Calculated properties

At the HSE06+D3 level, AgC6F5 in Cmcm shows a calculated minimum direct band gap of 4.686 eV and an orientationally averaged effective hole mass (harmonic average) of 1.020 m_e.
According to PBEsol+D3(BJ), GaO2SSb in P4mm has a calculated minimum direct band gap of 2.333 eV.